{"compound": "farringtonite-type MgCo2(PO4)2", "method": "DFT-r2SCAN", "rigidity modulus [GPa]": 38, "Young's modulus (Y) [GPa]": 100}
{"compound": "sulvanite Cu3NbSe4", "space_group": "P-43m", "method": "DFT-r2SCAN", "rigidity modulus [GPa]": 25, "Young's modulus (Y) [GPa]": 61}
{"compound": "ScZr", "space_group": "P-6m2", "method": "DFT-r2SCAN", "rigidity modulus [GPa]": 41, "Young's modulus (Y) [GPa]": 104}
{"compound": "beta-LuAlB4", "method": "DFT-r2SCAN", "rigidity modulus [GPa]": 161, "Young's modulus (Y) [GPa]": 376}
{"compound": "LaRu2AsN", "space_group": "Cmcm", "method": "DFT-r2SCAN", "rigidity modulus [GPa]": 69, "Young's modulus (Y) [GPa]": 183}
{"compound": "LuIr7 intermetallic", "space_group": "Fm-3m", "method": "DFT-r2SCAN", "rigidity modulus [GPa]": 189, "Young's modulus (Y) [GPa]": 470}
{"compound": "manganese silicide Mn4Si7", "space_group": "P-4c2", "method": "DFT-PBEsol", "rigidity modulus [GPa]": 143, "Young's modulus (Y) [GPa]": 350}
{"compound": "CaAu intermetallic", "space_group": "Cmcm", "method": "DFT-r2SCAN", "rigidity modulus [GPa]": 20, "Young's modulus (Y) [GPa]": 54}
{"compound": "scandium hafnium nitride ScHf5N4", "space_group": "C2/m", "method": "DFT-r2SCAN", "rigidity modulus [GPa]": 118, "Young's modulus (Y) [GPa]": 297}
{"compound": "BaSrZrNbO6", "space_group": "F-43m", "method": "r2SCAN+rVV10", "rigidity modulus [GPa]": 94, "Young's modulus (Y) [GPa]": 240}
{"compound": "magnesium zinc selenide MgZn4Se5", "space_group": "I-4", "method": "r2SCAN+rVV10", "rigidity modulus [GPa]": 26, "Young's modulus (Y) [GPa]": 69}
{"compound": "sodium platinum telluride Na2PtTe2", "space_group": "Cmc21", "method": "r2SCAN+rVV10", "rigidity modulus [GPa]": 10, "Young's modulus (Y) [GPa]": 28}
{"compound": "zirconium tantalum carbide ZrTa2C3", "space_group": "P-3m1", "method": "DFT-r2SCAN", "rigidity modulus [GPa]": 215, "Young's modulus (Y) [GPa]": 522}
{"compound": "yttrium hafnium nitride Y2Hf2N3", "space_group": "C2/m", "method": "DFT-r2SCAN", "rigidity modulus [GPa]": 114, "Young's modulus (Y) [GPa]": 278}
{"compound": "platinum aluminum titanium oxide PtAl16Ti7O40", "space_group": "Fmm2", "method": "DFT-r2SCAN", "rigidity modulus [GPa]": 101, "Young's modulus (Y) [GPa]": 259}
{"compound": "Na3GdI6", "space_group": "C2", "method": "DFT-r2SCAN", "rigidity modulus [GPa]": 6, "Young's modulus (Y) [GPa]": 16}
{"compound": "yttrium silver telluride Y4AgTe", "space_group": "P21/m", "method": "r2SCAN+rVV10", "rigidity modulus [GPa]": 28, "Young's modulus (Y) [GPa]": 72}
{"compound": "calcium ruthenium oxide Ca4RuO6", "space_group": "R-3c", "method": "DFT-r2SCAN", "rigidity modulus [GPa]": 60, "Young's modulus (Y) [GPa]": 153}
{"compound": "lanthanum iron nickel germanide LaFeNi8Ge4", "space_group": "Fmm2", "method": "DFT-r2SCAN", "rigidity modulus [GPa]": 53, "Young's modulus (Y) [GPa]": 142}
{"compound": "FePd4 intermetallic", "space_group": "P4/mmm", "method": "DFT-r2SCAN", "rigidity modulus [GPa]": 68, "Young's modulus (Y) [GPa]": 182}
{"compound": "mercury thallium telluride HgTl2Te", "space_group": "R-3m", "method": "r2SCAN+rVV10", "rigidity modulus [GPa]": 9, "Young's modulus (Y) [GPa]": 24}
{"compound": "fcc Re", "method": "DFT-r2SCAN", "rigidity modulus [GPa]": 197, "Young's modulus (Y) [GPa]": 505, "experiment": "Re (P63/mmc): shear modulus = 181 GPa (polycrystal, 298 K); Re (hcp, P63/mmc): Young's modulus = 460 GPa (293 K)"}
{"compound": "NbPt3 intermetallic", "space_group": "Pmmn", "method": "DFT-r2SCAN", "rigidity modulus [GPa]": 91, "Young's modulus (Y) [GPa]": 245}
{"compound": "Ag2ZnGeTe3Se", "space_group": "Cm", "method": "r2SCAN+rVV10", "rigidity modulus [GPa]": 15, "Young's modulus (Y) [GPa]": 42}